CaMgCo2Ni2 (Imm2)
functional: r²SCAN
cell volume per atom: 14.4 A^3/atom

K5 Na3 S4 (I-42m)
functional: r²SCAN
cell volume per atom: 29.6 A^3/atom

BaPb2F6 (P-3m1)
functional: GGA-PBE
cell volume per atom: 21.1 A^3/atom

La1 Ni9 Re2 (R-3m)
functional: r²SCAN
cell volume per atom: 12.7 A^3/atom

Mg5Mn2O7 (I4/mmm)
functional: r²SCAN
cell volume per atom: 9.8 A^3/atom

LuCo5 (P6/mmm)
functional: r²SCAN
cell volume per atom: 13.4 A^3/atom

LiLuO2 (I41/amd)
functional: r²SCAN
cell volume per atom: 11.8 A^3/atom

BiCuSeCl2 (Cmc21)
functional: r2SCAN+rVV10
cell volume per atom: 23.0 A^3/atom

S3 Si1 Tl2 (P-1)
functional: r2SCAN+rVV10
cell volume per atom: 27.8 A^3/atom

Li3 N3 U1 (Pm-3m)
functional: GGA-PBE
cell volume per atom: 12.0 A^3/atom

Fe2 H14 Mg3 (Pm)
functional: r²SCAN
cell volume per atom: 7.2 A^3/atom

Hf2 O10 Sn3 (C2/m)
functional: r²SCAN
cell volume per atom: 12.1 A^3/atom

Au2 Ga2 La1 (P4/nmm), non-spin-polarized
functional: r²SCAN
cell volume per atom: 20.8 A^3/atom

B1 Pt7 Rh2 (R3m)
functional: r²SCAN
cell volume per atom: 14.2 A^3/atom

Mn1 Na2 O4 V1 (Pc)
functional: r²SCAN
cell volume per atom: 13.9 A^3/atom

B1 Cu1 S2 (P-4m2)
functional: GGA-PBE
cell volume per atom: 14.3 A^3/atom